DFT results

Within r2SCAN-D4//ωB97X-D3(BJ), the gas-phase dissociation PH2(CF3) → PH(CF3) + H (remark: not checked against measurements) is found to have a bond dissociation energy (BDE) at 0 K of 3.36 eV.